crystal  case  theory  remark  log base 10 of the number of barrier crossings per second per open site from the gas at 25 °C and 1 Torr  log base 10 of the number of barrier crossings per second per open site from the gas at 250 °C and 1 Torr  log base 10 of the number of barrier crossings per second per open site from the gas at 600 °C and 1 Torr
Cl-terminated Si0.5Ge0.5(100)-(2×1) with one Cl per dimer atom  etch step (*Ge)(*Si)GeCl2 + HCl(g) → (*Si)GeCl3 + *GeH (HCl breaking the Ge-Ge back bond; once the site has reacted with 1 Cl2), at the Ge that starts bonded to Cl at 2.18, Cl at 2.27, Si at 2.44 and Ge at 2.52 Å, whose 2.52 Å bond breaks, 1.22 nm² cell  transition-state theory on RPBE//r2SCAN+rVV10  r2SCAN+rVV10 missed its lab check on barriers; includes the strain of a crowded layer; one random arrangement of the alloy  -27.1  -13.9  -6.8